First-principles data

compound; symmetry; method; result
VTa5; P-3m1; DFT (PBEsol); lowest q = 0 optical phonon frequency ν_opt (minus sign if imaginary) 88.58 1/cm
AgRu2; P-6m2; DFT (PBEsol); lowest q = 0 optical phonon frequency ν_opt (minus sign if imaginary) 47.92 1/cm
MoLaRa2O6; Fm-3m; DFT (PBEsol); lowest q = 0 optical phonon frequency ν_opt (minus sign if imaginary) -40.17 1/cm
MgLu2SiO6; R-3; r2SCAN meta-GGA; "lowest q = 0 optical phonon frequency ν_opt (minus sign if imaginary) 89.48 1/cm; average ε∞ 3.873; long-wavelength index of refraction (isotropic average) 1.968"